Computed values

| Formula | Space group | Case | Method | Mean IS (vs. InSb) [mm/s] |
|---|---|---|---|---|
| Zr5Sb3 | Pnma, orthorhombic | 121Sb Mössbauer effect | r2SCAN | 2.13 |
| La2NiRh4Sb3 | P-4m2, tetragonal | 121Sb Mössbauer effect | r2SCAN | 2.08 |
| Sb4SiTe7 | P-3m1, trigonal | 121Sb Mössbauer effect | r2SCAN+rVV10 | -5.99 |
| Sb2OS2 | P4/nmm, tetragonal | 121Sb Mössbauer effect | r2SCAN+rVV10 | -7.34 |